Computed values

When ZrW2O8 (zirconium tungstate) [C2/c] is calculated with hybrid DFT (HSE06), the Nv*K* (electrons, HSE06) is 1, the HSE06 conduction-band effective mass in the light-mass direction is 1.03 m_e, the maximum eigenvalue of the electron effective mass tensor at the HSE06 level is 2.42 m_e, the minimum vertical separation between the two lowest conduction bands near the CBM (HSE06) is 0.18 eV, the assured electron complexity factor (HSE06) is 1 and the assured DOS mass md* for electrons from HSE06 is 1.62 m_e.
When γ-Si3N4 [Fd-3m] is calculated with hybrid DFT (HSE06), the Nv*K* (electrons, HSE06) is 2.3, the HSE06 conduction-band effective mass in the light-mass direction is 0.40 m_e, the maximum eigenvalue of the electron effective mass tensor at the HSE06 level is 0.40 m_e, the minimum vertical separation between the two lowest conduction bands near the CBM (HSE06) is 0.01 eV, the assured electron complexity factor (HSE06) is 2.3 and the assured DOS mass md* for electrons from HSE06 is 0.69 m_e.
When Mg4TeO7 [F-43m] is calculated with hybrid DFT (HSE06), the Nv*K* (electrons, HSE06) is 1, the HSE06 conduction-band effective mass in the light-mass direction is 0.34 m_e, the maximum eigenvalue of the electron effective mass tensor at the HSE06 level is 0.34 m_e, the assured electron complexity factor (HSE06) is 1, the assured DOS mass md* for electrons from HSE06 is 0.33 m_e and the HSE06 minimum same-k energy spacing from the lowest conduction band to the next near the conduction band minimum (up to 5 eV) is 4.93 eV.
When Bi3GaO6 [Cmc21] is calculated with hybrid DFT (HSE06), the Nv*K* (electrons, HSE06) is 1.2, the HSE06 conduction-band effective mass in the light-mass direction is 0.60 m_e, the maximum eigenvalue of the electron effective mass tensor at the HSE06 level is 2.85 m_e, the minimum vertical separation between the two lowest conduction bands near the CBM (HSE06) is 0.31 eV, the assured electron complexity factor (HSE06) is 1.2 and the assured DOS mass md* for electrons from HSE06 is 1.22 m_e.
When Er2Ti2O7 (erbium titanate) [Fd-3m] is calculated with hybrid DFT (HSE06) (remark: without spin-orbit coupling), the Nv*K* (electrons, HSE06) is 1.7, the HSE06 conduction-band effective mass in the light-mass direction is 1.12 m_e, the maximum eigenvalue of the electron effective mass tensor at the HSE06 level is 1.12 m_e, the minimum vertical separation between the two lowest conduction bands near the CBM (HSE06) is 0.00 eV, the assured electron complexity factor (HSE06) is 1.7 and the assured DOS mass md* for electrons from HSE06 is 1.63 m_e.
We ran hybrid DFT (HSE06) on weberite strontium pyroantimonate and found that its Nv*K* (electrons, HSE06) is 1, its HSE06 conduction-band effective mass in the light-mass direction is 0.32 m_e, its maximum eigenvalue of the electron effective mass tensor at the HSE06 level is 0.35 m_e, its assured electron complexity factor (HSE06) is 1, its assured DOS mass md* for electrons from HSE06 is 0.33 m_e and its HSE06 minimum same-k energy spacing from the lowest conduction band to the next near the conduction band minimum (up to 5 eV) is 3.29 eV.
We ran hybrid DFT (HSE06) on orthorhombic calcium hafnate and found that its Nv*K* (electrons, HSE06) is 0.9, its HSE06 conduction-band effective mass in the light-mass direction is 0.71 m_e, its maximum eigenvalue of the electron effective mass tensor at the HSE06 level is 1.20 m_e, its minimum vertical separation between the two lowest conduction bands near the CBM (HSE06) is 0.09 eV, its assured electron complexity factor (HSE06) is 0.9 and its assured DOS mass md* for electrons from HSE06 is 0.87 m_e.
We ran hybrid DFT (HSE06) on In2Ge2O7 [Fd-3m] and found that its Nv*K* (electrons, HSE06) is 1, its HSE06 conduction-band effective mass in the light-mass direction is 0.24 m_e, its maximum eigenvalue of the electron effective mass tensor at the HSE06 level is 0.24 m_e, its assured electron complexity factor (HSE06) is 1, its assured DOS mass md* for electrons from HSE06 is 0.24 m_e and its HSE06 minimum same-k energy spacing from the lowest conduction band to the next near the conduction band minimum (up to 5 eV) is 3.37 eV.
When diopside (CaMgSi2O6) [C2/c] is calculated with hybrid DFT (HSE06), the Nv*K* (electrons, HSE06) is 1, the HSE06 conduction-band effective mass in the light-mass direction is 0.42 m_e, the maximum eigenvalue of the electron effective mass tensor at the HSE06 level is 0.48 m_e, the minimum vertical separation between the two lowest conduction bands near the CBM (HSE06) is 1.93 eV, the assured electron complexity factor (HSE06) is 1 and the assured DOS mass md* for electrons from HSE06 is 0.44 m_e.
We ran hybrid DFT (HSE06) on La4Ga6O15 [Ima2] and found that its Nv*K* (electrons, HSE06) is 1, its HSE06 conduction-band effective mass in the light-mass direction is 0.37 m_e, its maximum eigenvalue of the electron effective mass tensor at the HSE06 level is 0.41 m_e, its minimum vertical separation between the two lowest conduction bands near the CBM (HSE06) is 1.44 eV, its assured electron complexity factor (HSE06) is 1 and its assured DOS mass md* for electrons from HSE06 is 0.38 m_e.
When Ca5ZnO6 [C2/m] is calculated with hybrid DFT (HSE06), the Nv*K* (electrons, HSE06) is 1, the HSE06 conduction-band effective mass in the light-mass direction is 0.40 m_e, the maximum eigenvalue of the electron effective mass tensor at the HSE06 level is 0.43 m_e, the minimum vertical separation between the two lowest conduction bands near the CBM (HSE06) is 2.25 eV, the assured electron complexity factor (HSE06) is 1 and the assured DOS mass md* for electrons from HSE06 is 0.41 m_e.
We ran hybrid DFT (HSE06) on SrMg2Ga2N4 [Cm] and found that its Nv*K* (electrons, HSE06) is 1, its HSE06 conduction-band effective mass in the light-mass direction is 0.23 m_e, its maximum eigenvalue of the electron effective mass tensor at the HSE06 level is 0.25 m_e, its minimum vertical separation between the two lowest conduction bands near the CBM (HSE06) is 1.93 eV, its assured electron complexity factor (HSE06) is 1 and its assured DOS mass md* for electrons from HSE06 is 0.23 m_e.
We ran hybrid DFT (HSE06) on Ba8In8O19 [Cm] and found that its Nv*K* (electrons, HSE06) is 1, its HSE06 conduction-band effective mass in the light-mass direction is 0.37 m_e, its maximum eigenvalue of the electron effective mass tensor at the HSE06 level is 0.72 m_e, its minimum vertical separation between the two lowest conduction bands near the CBM (HSE06) is 0.88 eV, its assured electron complexity factor (HSE06) is 1 and its assured DOS mass md* for electrons from HSE06 is 0.54 m_e.
We ran hybrid DFT (HSE06) on Sc3GaO6 [R-3] and found that its Nv*K* (electrons, HSE06) is 2.3, its HSE06 conduction-band effective mass in the light-mass direction is 2.76 m_e, its maximum eigenvalue of the electron effective mass tensor at the HSE06 level is 3.13 m_e, its minimum vertical separation between the two lowest conduction bands near the CBM (HSE06) is 0.15 eV, its assured electron complexity factor (HSE06) is 2.3 and its assured DOS mass md* for electrons from HSE06 is 4.26 m_e.
We ran hybrid DFT (HSE06) on PrTi6As7O24 [P1] (remark: without spin-orbit coupling) and found that its Nv*K* (electrons, HSE06) is 0.9, its HSE06 conduction-band effective mass in the light-mass direction is 1.79 m_e, its minimum vertical separation between the two lowest conduction bands near the CBM (HSE06) is 0.17 eV, its assured electron complexity factor (HSE06) is 0.9, its assured DOS mass md* for electrons from HSE06 is 3.09 m_e and its HSE06 minimum same-k energy spacing from the lowest conduction band to the next near the conduction band minimum (up to 5 eV) is 0.17 eV.
When LiNbO3-type zinc metastannate [R3c] is calculated with hybrid DFT (HSE06), the Nv*K* (electrons, HSE06) is 1, the HSE06 conduction-band effective mass in the light-mass direction is 0.24 m_e, the maximum eigenvalue of the electron effective mass tensor at the HSE06 level is 0.24 m_e, the assured electron complexity factor (HSE06) is 1, the assured DOS mass md* for electrons from HSE06 is 0.24 m_e and the HSE06 minimum same-k energy spacing from the lowest conduction band to the next near the conduction band minimum (up to 5 eV) is 4.54 eV.